First-principles data

With LDA, we obtain for a neutral Si-on-Cu antisite (6-fold site) in CaCu6Si2 [P4/mmm] (36-atom cell, from the pure elements) (remark: doubtful: it includes the strain energy of another functional's geometry) a defect formation energy of 0.02 eV.

With LDA, we obtain for the neutral B interstitial (B<sub>i</sub>) in Se<sub>4</sub>Ta<sub>2</sub>Te<sub>2</sub>W [P3m1] (36-atom supercell, elemental reference states) (remark: doubtful: it includes the strain energy of another functional's geometry) a defect formation energy of 0.88 eV.

Calculations on a neutral vacancy on the As sublattice (V<sub>As</sub>) (site 1 of 4) in ordered Ga<sub>0.6</sub>Al<sub>0.4</sub>P<sub>0.2</sub>As<sub>0.8</sub> [P1] (30-atom supercell, elemental reference states) with PET-OMat-S+D3(BJ) (machine-learned potential) yield a defect formation energy of 3.51 eV.

With PET-OMat-S (machine-learned potential), we obtain for a neutral vacancy on the Te sublattice (V<sub>Te</sub>) in SbTeU [P4/nmm] (24-atom supercell, elemental reference states) a defect formation energy of 3.30 eV.

Calculations on the neutral He interstitial (He<sub>i</sub>) in Li<sub>9</sub>NS<sub>3</sub> [Pm-3m] (52-atom supercell, elemental reference states) with PBEsol yield a defect formation energy of 0.77 eV.

Calculations on a neutral vacancy on the Ru sublattice (V<sub>Ru</sub>) in AgO<sub>3</sub>Ru [Pmmm] (30-atom supercell, elemental reference states) with HSE06 (remark: doubtful: it includes the strain energy of another functional's geometry) yield a defect formation energy of 4.07 eV.

With PBEsol, we obtain for a neutral S vacancy (site 2 of 5) in Sn4PtS10 [P-3m1] (45-atom cell, from the pure elements) (remark: doubtful: it includes the strain energy of another functional's geometry) a defect formation energy of 1.38 eV.

With r²SCAN+SOC, we obtain for a neutral vacancy on the S sublattice (V<sub>S</sub>) (next to 2 Cd and 2 Zn) in ordered Cd<sub>0.75</sub>Zn<sub>0.25</sub>S [Amm2] (32-atom supercell, elemental reference states) (remark: doubtful: it includes the strain energy of another functional's geometry) a defect formation energy of 3.33 eV.

Calculations on a neutral Ta vacancy in YTaCo4B4 [P4/mmm] (40-atom cell, from the pure elements) with r2SCAN yield a defect formation energy of 3.89 eV.

With PBEsol, we obtain for a neutral vacancy on the Ti sublattice (V<sub>Ti</sub>) (site 2 of 2) in ordered Zr<sub>0.4</sub>Ti<sub>0.6</sub>C [R-3m] (40-atom supercell, elemental reference states) a defect formation energy of 9.50 eV.

Calculations on a neutral vacancy on the Se sublattice (V<sub>Se</sub>) (site 5 of 5) in ordered ZrSnS<sub>1.5</sub>Se<sub>2.5</sub> [P3m1] (36-atom supercell, elemental reference states) with LDA (remark: doubtful: it includes the strain energy of another functional's geometry) yield a defect formation energy of 2.96 eV.

With revTPSS, we obtain for neutral P on the Al site (P<sub>Al</sub>) (site 2 of 7) in Al<sub>7</sub>As<sub>2</sub>P<sub>5</sub> [Cm] (42-atom supercell, elemental reference states) (remark: doubtful: it includes the strain energy of another functional's geometry) a defect formation energy of 2.90 eV.

Calculations on a neutral vacancy on the Cl sublattice (V<sub>Cl</sub>) in ordered InCl<sub>0.25</sub>I<sub>0.75</sub> [Cmmm] (32-atom supercell, elemental reference states) with r²SCAN+rVV10 (remark: doubtful: the cell's symmetry or starting geometry may have kept it from a lower structure) yield a defect formation energy of 3.03 eV.

Calculations on neutral Rh on the Ga site (Rh<sub>Ga</sub>) (5-fold site) in Ga<sub>3</sub>LaRh [I4mm] (25-atom supercell, elemental reference states) with HSE06 (remark: doubtful: it includes the strain energy of another functional's geometry) yield a defect formation energy of -0.19 eV.

Calculations on a neutral vacancy on the Pt sublattice (V<sub>Pt</sub>) (site 1 of 4) in Pt<sub>9</sub>Ti<sub>2</sub>Zn [P4/mmm] (24-atom supercell, elemental reference states) with PET-MAD-S 1.6 (machine-learned potential) yield a defect formation energy of 1.64 eV.

Calculations on the neutral H interstitial (H<sub>i</sub>) in As<sub>3</sub>Ga<sub>5</sub>NP [Cm] (30-atom supercell, elemental reference states) with PET-OMat-S (machine-learned potential) yield a defect formation energy of -0.60 eV.